Simulation summary

Calculations on P substituting for Cu at the Σ5 (210)[001] symmetric tilt grain boundary in fcc Cu (one P atom per 0.14 nm² of boundary, pulled along its normal at 0 K with the lateral lattice held, 30-site bicrystal 3.6 Å across at its narrowest with boundaries 12 Å apart) with PBEsol (remark: not checked against measurements; usually a few % past an instability) yield a theoretical strength σ_th (maximum normal stress in tension) of 16.4 GPa.